DFT results

Calculations on LiNbO3-type lithium osmate in R3c, #161 with r²SCAN yield a density of 8.33 g/cm³, an energy above competing phases of -35 meV/atom and a cohesive energy of 5.16 eV/atom.

Calculations on Li2YSn in Fm-3m, #225 with r²SCAN yield a density of 4.74 g/cm³, an energy above competing phases of 116 meV/atom, a cohesive energy of 3.10 eV/atom and a states at Fermi level of 0.33 per eV per atom.

With r2SCAN+rVV10, we obtain for NaTi2NbS6 in P-31m, #162 a density of 3.22 g/cm³, an energy above competing phases of 48 meV/atom, a cohesive energy of 5.08 eV/atom and a states at Fermi level of 0.46 per eV per atom.

With r²SCAN, we obtain for NaRa4 in I4/m, #87 a density of 4.50 g/cm³ and a cohesive energy of 1.35 eV/atom.

With r2SCAN+rVV10, we obtain for Cs2AgGaF6 in P-3m1, #164 a density of 5.38 g/cm³, an energy above competing phases of 10 meV/atom and a cohesive energy of 4.05 eV/atom.

Calculations on rubidium germanium tribromide in Amm2, #38 with r2SCAN+rVV10 yield a density of 3.97 g/cm³ and a cohesive energy of 3.04 eV/atom.

As measured, Cu2S (Fm-3m) has a density of 5.6 g/cm³ (β, cubic CaF2 type). As measured, Cu2S (phase not stated) has a cohesive energy of 3.55 eV per atom (heats of formation). With r²SCAN, we obtain for Cu2S in Fm-3m a density of 6.26 g/cm³, an energy above competing phases of 97 meV/atom, a cohesive energy of 3.71 eV/atom and a states at Fermi level of 0.01 per eV per atom.

Experimentally, NaAuF4 (KBrF4 type, I4/mcm) has a density of 5.88 g/cm³ (powder, X-ray density). Calculations on sodium tetrafluoroaurate(III) in P4/mbm, #127 with r²SCAN yield a density of 5.87 g/cm³, an energy above competing phases of 18 meV/atom and a cohesive energy of 3.23 eV/atom.

Calculations on Th2Sb2AsS in P4/nmm, #129 with r2SCAN+rVV10 yield a density of 8.77 g/cm³, an energy above competing phases of -6 meV/atom, a cohesive energy of 5.48 eV/atom and a states at Fermi level of 0.26 per eV per atom.

With r²SCAN, we obtain for LiCu2VS4 in Fmm2, #42 a density of 3.24 g/cm³, an energy above competing phases of 16 meV/atom and a cohesive energy of 4.12 eV/atom.

With r²SCAN, we obtain for ThHf(CN2)N2 in P3m1, #156 a density of 7.86 g/cm³, an energy above competing phases of 26 meV/atom and a cohesive energy of 6.86 eV/atom.

With r²SCAN, we obtain for Ca3MgGe5O14 in P321 a density of 4.32 g/cm³, an energy above competing phases of 23 meV/atom and a cohesive energy of 5.31 eV/atom.

Calculations on RbOs2O8Br in P63/mmc, #194 with r2SCAN+rVV10 yield a density of 4.22 g/cm³ and a cohesive energy of 4.64 eV/atom.

With r²SCAN, we obtain for Li2SnSb2 in I-42d a density of 4.31 g/cm³, an energy above competing phases of 55 meV/atom and a cohesive energy of 2.65 eV/atom.

With r²SCAN, we obtain for PbZnTe2 in P3m1 a density of 6.69 g/cm³, an energy above competing phases of 68 meV/atom and a cohesive energy of 2.68 eV/atom.

As measured, AlN (wurtzite, P63mc) has a density of 3.27 g/cm³ (ceramic) and a cohesive energy of 5.835 eV per atom. Calculations on AlN in Fm-3m with r²SCAN yield a density of 4.14 g/cm³ and a cohesive energy of 5.65 eV/atom.

With r²SCAN, we obtain for CaZnPb in P63mc, #186 a density of 6.98 g/cm³, an energy above competing phases of -14 meV/atom, a cohesive energy of 2.62 eV/atom and a states at Fermi level of 0.10 per eV per atom.

With r2SCAN+rVV10, we obtain for AgTaOCl4 in C2 a density of 4.75 g/cm³, an energy above competing phases of 31 meV/atom and a cohesive energy of 4.45 eV/atom.

With r2SCAN+rVV10, we obtain for Cd5Te4Cl2 in P-4m2, #115 a density of 5.38 g/cm³, an energy above competing phases of 43 meV/atom and a cohesive energy of 2.48 eV/atom.

Calculations on zinc titanium nitride in I-42d, #122 with r²SCAN yield a density of 4.91 g/cm³, an energy above competing phases of 11 meV/atom and a cohesive energy of 4.99 eV/atom.

With r2SCAN+rVV10, we obtain for ZrTi2S6 in C2/m, #12 a density of 3.42 g/cm³, an energy above competing phases of 18 meV/atom and a cohesive energy of 5.40 eV/atom.

Calculations on CaCoSi in P4/nmm with r²SCAN yield a density of 3.86 g/cm³, an energy above competing phases of 8 meV/atom, a cohesive energy of 4.30 eV/atom and a states at Fermi level of 0.43 per eV per atom.

When SiO2 (amorphous, fused quartz glass) is measured, the density is 2.2 g/cm³ (293 K). When SiO2 (amorphous, silica glass) is measured, the cohesive energy is 6.42 eV per atom (mean atomisation enthalpy). Calculations on silicon dioxide in C2/m, #12 with r2SCAN+rVV10 yield a density of 2.69 g/cm³ and a cohesive energy of 6.53 eV/atom.

Calculations on CsCl-type RhZn with r²SCAN yield a density of 10.48 g/cm³, an energy above competing phases of -39 meV/atom, a cohesive energy of 3.87 eV/atom and a states at Fermi level of 0.47 per eV per atom.